First-principles data

We ran HSE06-D3(BJ)//r2SCAN+rVV10 with a ωB97M-V cluster correction on the etch step (*Si)3SiH + I(g) → (*Si)3Si• + HI(g) (I• taking H) on (111)-oriented silicon in which every top surface atom carries one H atom (1.15 nm² cell) (remark: not checked against measurements; the product is barely a minimum) and found that its desorption energy of the gaseous product is 0.26 eV.